First-principles data

crystal	case	method	remark	pair interaction energy at an interatomic distance of 0.2 Å [eV]	pair interaction energy at an interatomic distance of 0.25 Å [eV]	pair interaction energy at an interatomic distance of 0.3 Å [eV]	pair interaction energy at an interatomic distance of 0.35 Å [eV]	pair interaction energy at an interatomic distance of 0.4 Å [eV]	pair interaction energy at an interatomic distance of 0.45 Å [eV]
S–V pair (neutral atoms, isolated)	lowest electronic state found, relative to the separate atoms	scalar-relativistic CCSD(T)	not checked against measurements	7154.7	4596.4	3044.7	2069.5	1459.2	1064.1